r²SCAN gives TiNb5Co4Ni2 in Imm2 an average distance d_avg from Ni to the 13 nearest atoms of 2.749 Å.